* LaYAl2In2 (P-3m1), using the LaYZn2In2 cell parameters: PBEsol DOS near E_F (about ±0.2 eV) 0.499 states/eV per atom, direction-averaged Drude plasma frequency 3.897 eV, bare in-plane plasma frequency ω_p,ab 3.501 eV, ħω_p,c 4.586 eV, direction-averaged ρλ 17.83 10⁻¹⁶ Ω m², basal-plane resistivity scaling figure of merit (ρ_0λ) 22.01 10⁻¹⁶ Ω m²
* SrMgCuSi2 (I-4m2): r2SCAN DOS near E_F (about ±0.2 eV) 0.224 states/eV per atom, direction-averaged Drude plasma frequency 4.324 eV, bare in-plane plasma frequency ω_p,ab 4.477 eV, ħω_p,c 4.000 eV, direction-averaged ρλ 21.00 10⁻¹⁶ Ω m², basal-plane resistivity scaling figure of merit (ρ_0λ) 20.42 10⁻¹⁶ Ω m²
* ordered BaTeSe0.5S0.5 (P1), (001)-plane biaxial strain: -1.2%: r2SCAN average volume per atom 36.4 Å³/atom
* NbB2 (niobium diboride) (I4_1/amd): r2SCAN ρ 6.882 g/cc, average distance from each atom to its closest neighbor 1.996 Å, a 3.203 Å, lattice constant c 10.78 Å, average distance from the Nb site to its 12 nearest neighbors 2.426 Å [lab value: NbB2 (hexagonal, P6/mmm): density 6.98 g/cm³]